At the r2SCAN level, a substitutional B impurity at the Si site (BSi) in α-quartz SiO2 in No. 154 (defect charge -1, C2 point symmetry) shows a mean distance from B to 4 O neighbours (for the defect's B) of 1.472 Å and a net spin moment of 0 μB.